Calculated properties

crystal & symmetry & functional & ΔH_f [eV atom⁻¹] \\
\hline
BeIr4Zr & P4/nmm, #129 & r2SCAN meta-GGA & -0.65 \\